First-principles data

IrCl₃ on B-precovered Ir(111) (21.3 B/nm²), slab cell with a surface area of 1.03 nm²; rev-vdW-DF2 (remark: the surface itself rearranges; it may split as it lands; the search may have missed a lower arrangement of the layer); nearest-neighbour Ir_ads–B_surf distance 2.00 Å; minimum Ir-Ir bond length between adsorbate and surface 2.82 Å; nearest-neighbour Cl_ads–B_surf distance 1.88 Å; d_max(Ir-Cl) within the adsorbate 2.74 Å